DFT results

A surface O atom (bonded to 2 Si, and to Hf of the adsorbate; 0.8 Å below the adsorbate-free surface's top heavy atom) beside intact adsorbed Hf(OMe)4 on dried non-crystalline SiO₂ with strained, surface-exposed Si and free OH at an areal density of 1.4 nm⁻² (0.69 nm⁻² coverage) was studied in HSE06 ΔSCF on r²SCAN+rVV10 geometries (remark: its lab check passed, but had no case like this; one small patch, and a learned potential made the glass; the surface is metastable, as it has a lower form; at best metastable, as a reacted form is lower), where its binding energy Eb of the oxygen 1s level with respect to the vacuum level of the surface without adsorbates (calibrated to one measured line) equals 537.65 eV and its O 1s relative binding energy (substrate line set to zero) equals -0.51 eV.

Within PBEsol ΔSCF on r²SCAN+rVV10 geometries, a surface O atom (bonded to 3 Hf; 3.9 Å below the adsorbate-free surface's top heavy atom) beside reacted Si(nPr)Cl3 (split into C3H7Cl2Si (on O) and Cl (on Hf)) on amorphous HfO₂ surface at a coverage of 6.7 OH per nm² (0.84 nm⁻² coverage) (remark: its lab check passed, but had no case like this; one small patch, and a learned potential made the glass; other products may be lower) is found to have a binding energy Eb of the oxygen 1s level with respect to the vacuum level of the surface without adsorbates (calibrated to one measured line) of 534.32 eV and an O 1s relative binding energy (substrate line set to zero) of -0.19 eV.